DFT results

Formula & Functional & Remark & Result \\
\hline
one Se guest atom on suspended monolayer graphene with a V2 vacancy in which the 4 rim carbons are replaced by N & HSE06-D3(BJ) on r²SCAN+rVV10 geometries & r2SCAN+rVV10 missed the one such barrier measured; the top is no saddle, but the path's highest minimum; partly strain, at r2SCAN+rVV10's lattice constant & energy relative to the free atom (at the transition state for passing through) -1.19 eV \\
one Zr atom on free-standing monolayer 1T-HfSe2 with one Se vacancy in the upper face & r²SCAN+rVV10 & this method missed its lab check; may not be converged & energy relative to the free atom (at the transition state for passing through) -2.77 eV; energy relative to bulk Zr (at the transition state for passing through) 3.19 eV; energy relative to an adatom on the pristine sheet (at the transition state for passing through) 1.71 eV \\